Computed values

the Br-transfer step from adsorbed MoOBr2 to the Mo(110) surface, MoOBr2* → MoOBr* + Br* was studied in optB88-vdW//rev-vdW-DF2 (remark: this method puts whole depositions too far uphill), where its ΔE of reaction with adsorbates at infinite separation equals -0.80 eV.
Within r2SCAN+rVV10, the reaction O-H* + Hf(MeCp)2Me2 → O-Hf(MeCp)Me2* + MeCpH (Hf(MeCp)2Me2 = dimethylbis(methylcyclopentadienyl)hafnium) at a full inhibitor layer of butanethiol (bound by BuSH + OH* → C4H9S* + H2O; 3.3 per nm²), less one molecule per cell, on amorphous HfO2 surface bearing 6.7 OH groups per nm² (1.19 nm² surface unit cell) (remark: not checked against measurements; one patch of a glass that a learned potential made; the separated products may be too high) is found to have a ΔE, separated reactants → separated products of -0.34 eV.
The reaction N-H* + HfCp(NMe2)3 → N-Hf(C5H5)(NMe2)2* + HNMe2 (HfCp(NMe2)3 = (cyclopentadienyl)tris(dimethylamido)hafnium) on amorphous Si2N2O surface model with NH2, OH and NH groups at respective areal densities of 1.7, 3.4 and 3.4 nm⁻² (1.18 nm² surface unit cell) was studied in rev-vdW-DF2//r2SCAN+rVV10 (remark: not checked against measurements; its edge-sharing tetrahedra may be unusually reactive; one patch of a glass that a learned potential made; the slab has a lower form), where its energy of the adsorbed products relative to the separated reactants equals -0.84 eV, its ΔE, separated reactants → separated products equals -0.74 eV and its by-product desorption energy equals 0.10 eV.
the reaction AlH(CH3)2* + TiI4* → AlH(CH3)2I* + TiI3* on the Al-terminated Al3Ti(110) surface was studied in r2SCAN+rVV10//rev-vdW-DF2 (remark: this method puts whole depositions too far uphill; may include the slab's own magnetism; a bond is so stretched that an adsorbate may be little more than its pieces), where its ΔE of reaction with adsorbates at infinite separation equals 0.01 eV.
Within HSE06-D3(BJ)//r2SCAN+rVV10, the reaction C (adatom) + Si (top layer) → C (top layer) + Si (adatom) (an adatom's exchange into the top layer) on clean Si(001)-(2×1) surface, εxx = εyy = +1.5% (surface cell area 2.44 nm²) (remark: not checked against measurements; a bare dimer is flat rather than buckled in some state; on this stretched face a flat dimer may be lower) is found to have a reaction energy (ΔE_rxn) of -0.54 eV.
Within optB88-vdW//r2SCAN+rVV10, the reaction GeH4 → GeH3* + H* (opening one of the surface's Si-Si bonds) on Si(100)-(2×1) with Cl-Si-Si-Cl surface dimers (one Cl per dimer atom) (1.18 nm² surface unit cell) (remark: not checked against measurements) is found to have an energy of the adsorbed products relative to the separated reactants of 0.34 eV.
Within r2SCAN+rVV10//rev-vdW-DF2, the H-transfer step from adsorbed CH3CH2CH2CH2 to the W(110) surface, CH3CH2CH2CH2* → CH3CH2CH2CH* + H* (remark: not checked against measurements) is found to have a ΔE of reaction with adsorbates at infinite separation of -0.64 eV.
the surface reaction CHNH(a) → HCN(a) + H(a) on the Si termination of TiSi(210) (unit cell axes b < c < a) was studied in r2SCAN+rVV10//rev-vdW-DF2 (remark: not checked against measurements), where its ΔE of reaction with adsorbates at infinite separation equals 0.06 eV.
SiClF* dissociation to SiCl* + F* on Si-terminated PtSi(011) (cell axes ordered b < a < c) was studied in RPBE//rev-vdW-DF2 (remark: not checked against measurements), where its ΔE of reaction with adsorbates at infinite separation equals -0.42 eV.
Within r2SCAN on r2SCAN+rVV10 geometries, the reaction Si-O + H2O → Si-OH + H-O of one molecule with one Si-O bond in porous OSG (SiCOH) network of composition Si27C18O45H54 with three Si atoms for every two methyl groups (averaged over 3 representative bonds) (remark: the same calculation in r2SCAN+rVV10 missed its lab check on reaction energies; the glass is a bond-switching model) is found to have a reaction energy relative to the gas-phase molecule and the pristine glass (negative = exothermic) of 0.12 eV.
Within RPBE//rev-vdW-DF2, acetylacetonate transfer from adsorbed Al(acac) to the Ru(10-11) surface to leave a bare Al adatom (acac: acetylacetonate) (remark: this method puts whole depositions too far uphill) is found to have a ΔE of reaction with adsorbates at infinite separation of 0.31 eV.
direct dissociation of CH* to adsorbed C and adsorbed H over Ir(211) was studied in r2SCAN+rVV10//rev-vdW-DF2 (remark: not checked against measurements), where its ΔE of reaction with adsorbates at infinite separation equals -0.08 eV.
dissociation of adsorbed MoCl5 into MoCl4* and Cl* on Si-terminated Mo5Si3(110) was studied in rev-vdW-DF2 (remark: this method puts whole depositions too far uphill; a bond is so stretched that an adsorbate may be little more than its pieces), where its ΔE of reaction with adsorbates at infinite separation equals -1.13 eV.
Within rev-vdW-DF2, the reaction iPr-amd* + N2H4* → HiPr-amd* + NH2NH* on Cu(111) (HiPr-amd: N,N'-diisopropylacetamidine, iPr-amd: N,N'-diisopropylacetamidinate) (remark: not checked against measurements) is found to have a ΔE of reaction with adsorbates at infinite separation of -0.13 eV.
Within optB88-vdW//rev-vdW-DF2, the reaction NH* → H* + N* on Si-terminated NiSi2(111) (remark: not checked against measurements) is found to have a ΔE of reaction with adsorbates at infinite separation of 0.61 eV.
Within r2SCAN+rVV10//rev-vdW-DF2, N(CH3)2* → CH3NCH2* + H* on N/Ti-terminated TiN(100) (remark: not checked against measurements) is found to have a ΔE of reaction with adsorbates at infinite separation of 1.10 eV.
Within rev-vdW-DF2, the reaction Mo((CH3)3CN)2(HN(CH3)2)(NH2)* → Mo((CH3)3CN)2(NH2)* + HN(CH3)2* on Mo/N-terminated β-Mo2N(001) (remark: this method puts whole depositions too far uphill; the program warned about an electronic state) is found to have a ΔE of reaction with adsorbates at infinite separation of -0.62 eV.
The reaction Ru(C6H6)(chd) → Ru(C6H6)* + chd (Ru(C6H6)(chd) = (benzene)(1,3-cyclohexadiene)ruthenium) on a-WO3 surface (4.1 OH nm⁻²) representing the native oxide of tungsten (1.46 nm² surface unit cell) was studied in HSE06-D3(BJ)//r2SCAN+rVV10 (remark: not checked against measurements; its electronic state is in doubt; may be too low, as electrons probably enter the slab's coarsely sampled conduction band; one patch of a glass that a learned potential made), where its ΔE, separated reactants → separated products equals 0.33 eV.
Within RPBE//rev-vdW-DF2, direct dissociation of CF* to adsorbed C and adsorbed F over Rh(211) (remark: not checked against measurements) is found to have a ΔE of reaction with adsorbates at infinite separation of -0.45 eV.
Within RPBE//rev-vdW-DF2, the reaction Ir(cyclo[CH2CH2CHCHCH2CHCHCH])(EtCp)* → Ir(EtCp)* + cyclo[CH2CH2CHCHCH2CHCHCH]* on Al/Ir-terminated IrAl(110) (remark: this method puts whole depositions too far uphill) is found to have a ΔE of reaction with adsorbates at infinite separation of -0.82 eV.
The etch step (*O)3Zr(OH) + HCl(g) → (*O)3ZrCl + H2O(g) (HCl replacing OH; Zr in place of the reacting Si atom) on α-cristobalite SiO2(101) with 4.9 single silanols per nm² (1.63 nm² cell) was studied in RPBE//r2SCAN+rVV10 (remark: not checked against measurements), where its E(separated products) − E(separated reactants) equals -0.45 eV, its ΔE_rxn from isolated reactants to adsorbed products (before desorption) equals -0.75 eV and its desorption energy of the gas-phase product equals 0.30 eV.
The reaction Ge-O + H2 → Ge-H + H-O of one molecule with one Ge-O bond in amorphous GeO2 (at one 1.74 Å bond picked as typical, with the attacked Ge bonded to 4 O, and the leaving O to 2 Ge at an angle of 126° to the bond) was studied in r2SCAN+rVV10 (remark: this method missed its lab check on reaction energies; a learned potential made the glass; reducing the cations instead may be far more favourable), where its reaction energy relative to the gas-phase molecule and the pristine glass (negative = exothermic) equals 0.28 eV.
Within optB88-vdW//rev-vdW-DF2, the reaction MoI* + H* → Mo* + HI* on Si-terminated hexagonal MoSi2(10-11) (remark: this method puts whole depositions too far uphill) is found to have a ΔE of reaction with adsorbates at infinite separation of 2.28 eV.
The reaction O-H* + RuCpEt(CO)2 → O-RuEt(CO)2* + CpH (RuCpEt(CO)2 = dicarbonyl(cyclopentadienyl)(ethyl)ruthenium) on amorphous Ta2O5 surface bearing 4.7 OH groups per nm² (1.27 nm² surface unit cell) was studied in ωB97M-V//r2SCAN+rVV10 (remark: not checked against measurements; one patch of a glass that a learned potential made; the slab has a lower form), where its energy of the adsorbed products relative to the separated reactants equals -0.07 eV, its ΔE, separated reactants → separated products equals 1.08 eV and its by-product desorption energy equals 1.15 eV.